{"formula": "Co7 Ni2 Pd1", "sg": "No. 156", "xc": "PBEsol", "volume [Å³ per atom]": 10.9}
{"formula": "Ru7 Ta1", "sg": "No. 225", "xc": "PET-MAD-S 1.6 (machine-learned potential)", "remark": "without LO-TO splitting", "top optical phonon [cm⁻¹]": 202}
{"formula": "Au1 Cu1 Pd2 Sn4", "sg": "No. 149", "xc": "vdW-DF3-opt2", "remark": "doubtful: it includes the strain energy of another functional's geometry", "energy relative to the P-3m1 order [meV/atom]": 11.83}
{"formula": "Br1 I1 Sn1", "sg": "No. 62", "case": "+1.5% (001) biaxial strain, out-of-plane dimension fixed", "xc": "HSE06", "calculated band gap [eV]": 3.03}
{"formula": "platinum diselenide", "sg": "No. 58", "xc": "r²SCAN", "density of states within about 0.2 eV of the Fermi level [states/eV per atom]": 0.503}
{"formula": "Cu2InSn", "sg": "Pmc21", "xc": "MS1", "remark": "doubtful", "density of states within about 0.2 eV of the Fermi level [states/eV per atom]": 0.335}
{"formula": "CaLiBi", "sg": "P4/nmm", "xc": "OFR2", "hole mass (harmonic mean over directions) [m_e]": 0.205}
{"formula": "Cs2 F6 Fe1 Na1", "sg": "No. 225", "xc": "TPSS", "largest spin moment on one atom [μB]": 4.170}